Computed values

With r2SCAN+U shifted to the HSE06 gap, we obtain for NiO (space group Fm-3m) an onset of direct absorption at 10 per μm of 5.02 eV, a direct absorption at 589 nm of 0.00 per μm and an efficiency of an ideal solar cell 0.5 μm thick by direct absorption of 0.0 %.
Calculations on Fr$_{2}$TcCl$_{6}$ (space group Fm-3m) with r2SCAN+rVV10 shifted to the HSE06 gap yield an onset of direct absorption at 10 per μm of 4.27 eV, a direct absorption at 589 nm of 0.00 per μm and an efficiency of an ideal solar cell 0.5 μm thick by direct absorption of 0.9 %.